Calculated properties

Calculations on a 2D form of MoSSe3W (Pm, no. 6) (number of layers: 2) with DFT (r2SCAN) (remark: doubtful) yield an ionization potential of 5.59 eV.
Calculations on GePtTe(0 1 0) (Pca21, no. 29) (film 18.9 angstroms in thickness) with hybrid DFT (HSE06) yield an ionization potential of 5.23 eV.